Computed values

HSE06-D3(BJ)//r²SCAN+rVV10 with a ωB97M-V cluster correction predicts that the reaction N-H* + AlMe2Cl → N-AlMe2* + HCl (first ligand exchange) on β-Si3N4(0001) with 6.0 NH2 and 6.0 NH per nm² (1.50 nm² cell) (remark: r2SCAN+rVV10 missed its lab check on barriers; the saddle may be that of another motion) has a reaction barrier with respect to the adsorbed initial state of 1.83 eV, a ΔE‡ relative to separated reactants of -0.03 eV, a reverse barrier from an intermediate of 0.26 eV and a largest energy rise from any state to any later state along the reaction coordinate, including product desorption of 2.05 eV.

RPBE//r²SCAN+rVV10 predicts that the etch step *W + *OH + HBr(g) → *W-Br + H2O(g) (HBr turning OH into H2O; once the site has reacted with 1 HBr) on W(110)-(2×1)-O (0.5 ML O in threefold hollows) (1.13 nm² cell) (remark: not checked against measurements; a barrierless path may exist; a higher saddle may lie on the way; a lower path may exist; other bonds change too; the saddle covers only a later part of the step; the saddle covers only part of the step) has an energy barrier from the adsorbed state of 0.41 eV, an energy of the transition state relative to the isolated reactants of 0.31 eV, a reverse reaction barrier with the products still adsorbed of 0.99 eV and a maximum energy climb along the path through desorption, from any state to a later one of 0.41 eV.